At the r²SCAN+rVV10 level, rhombohedral K3Y3MnS8 [R-3m] shows a splitting between the top valence band and the next same-spin band of 0.00 eV.
At the r²SCAN+rVV10 level, Rb2LiEuBr6 [Fm-3m] shows a splitting between the top valence band and the next same-spin band of 0.00 eV.
According to r²SCAN+U, rhombohedral MgCo2F6 [R3] has a splitting between the top valence band and the next same-spin band of 0.00 eV.
At the r²SCAN+rVV10 level, Rb2CeYS4 [P2/m] shows a splitting between the top valence band and the next same-spin band of 2.00 eV and a ΔE to VB top of opposite spin of 2.03 eV.
According to r²SCAN+U, cubic Pb2NiTeO6 [Fm-3m] has a splitting between the top valence band and the next same-spin band of 0.00 eV.
At the r2SCAN level, trigonal NdScNpO6 [P-31c] shows a splitting between the top valence band and the next same-spin band of 0.00 eV and a ΔE to VB top of opposite spin of 0.67 eV.
At the r²SCAN+rVV10 level, orthorhombic Fr2CrSe2 [Ibam] shows a splitting between the top valence band and the next same-spin band of 0.07 eV.
At the r²SCAN+U level, monoclinic Cs2NaMnF6 [C2/m] shows a splitting between the top valence band and the next same-spin band of 0.20 eV and a ΔE to VB top of opposite spin of 2.06 eV.
According to r2SCAN, monoclinic Ag2Cr3TaS8 [P2/m] has a splitting between the top valence band and the next same-spin band of 0.03 eV.
At the r²SCAN+rVV10 level, tetragonal RaMn2As2 [I4/mmm] shows a splitting between the top valence band and the next same-spin band of 0.05 eV.
According to r2SCAN, monoclinic RbRu(SO4)2 [C2/m] has a splitting between the top valence band and the next same-spin band of 0.30 eV.
At the r²SCAN+U level, monoclinic MgFe2Mo2O8Cl2 [C2/m] shows a splitting between the top valence band and the next same-spin band of 0.02 eV.
At the r²SCAN+U level, RaLa2Fe2O7 [I4/mmm] shows a splitting between the top valence band and the next same-spin band of 0.00 eV.
According to r²SCAN+U, monoclinic Y2MgVO6 [C2/m] has a splitting between the top valence band and the next same-spin band of 1.43 eV.
According to r²SCAN+U, Sr2Ti13O22 [C2] has a splitting between the top valence band and the next same-spin band of 0.01 eV.
According to r²SCAN+U, monoclinic MnNbO4 [C2/m] has a splitting between the top valence band and the next same-spin band of 0.18 eV.